Computed values

Crystal	Symmetry	expt.	Functional	Result
MnAl₃	Pm3̄m, No. 221	-	r²SCAN	G 65 GPa
Ta₂Mn₃Fe	Amm2, No. 38	-	r²SCAN	G 116 GPa; Young's modulus 282 GPa
CuNi₉O₁₀	P1̄, No. 2	-	r2SCAN+U	G 91 GPa; Young's modulus 239 GPa
Co2N	P-4m2	-	r²SCAN	G 83 GPa; Young's modulus 218 GPa
KMgMnF6	Cccm	-	r2SCAN+U	G 39 GPa; Young's modulus 101 GPa
TlTiF5	Pnma	-	r2SCAN+rVV10	G 9 GPa; Young's modulus 24 GPa
FeSe	P4₂/mnm, No. 136	-	r²SCAN	G 20 GPa; Young's modulus 53 GPa
HfTiMn4	F-43m	-	GGA-PBEsol	G 63 GPa; Young's modulus 173 GPa
VPd6Ag	Fm-3m	-	r²SCAN	G 52 GPa; Young's modulus 142 GPa
Cu₂SiSeS₂	Imm2, No. 44	-	r²SCAN	G 36 GPa; Young's modulus 94 GPa
NaFeO₃	C2/m, No. 12	-	r²SCAN	G 45 GPa; Young's modulus 116 GPa
VAsO₄	I4₁md, No. 109	-	r2SCAN+U	G 121 GPa; Young's modulus 308 GPa
orthorhombic Fe3B	Pnma	Fe3B (amorphous): Young's modulus 185 GPa (at magnetic saturation)	r²SCAN	G 107 GPa; Young's modulus 274 GPa
AlWO4	I41md	-	r²SCAN	G 127 GPa; Young's modulus 325 GPa
NiTa₂NbN₄	Pnnm, No. 58	-	r²SCAN	G 150 GPa; Young's modulus 388 GPa
Mn₂Pd₂ZnGa	P4/mmm, No. 123	-	r²SCAN	G 36 GPa; Young's modulus 97 GPa
Mn₂₄Pd₅	C2, No. 5	-	r²SCAN	G 51 GPa; Young's modulus 128 GPa
HfRu3	Pm-3m	-	r²SCAN	G 93 GPa; Young's modulus 249 GPa
ZnSi₃P₂	C2, No. 5	-	LAK	G 65 GPa; Young's modulus 159 GPa
Th₂OsTe	P6₃/mmc, No. 194	-	r2SCAN+rVV10	G 42 GPa; Young's modulus 108 GPa
YCoIn₂	P2/m, No. 10	-	r²SCAN	G 36 GPa; Young's modulus 93 GPa
CuPdO₂	P2/m, No. 10	-	r2SCAN+U	G 37 GPa; Young's modulus 103 GPa
WRu3	P-6m2	-	r²SCAN	G 145 GPa; Young's modulus 379 GPa
Tm₂S₃	P6̄2m, No. 189	-	r²SCAN	G 31 GPa; Young's modulus 64 GPa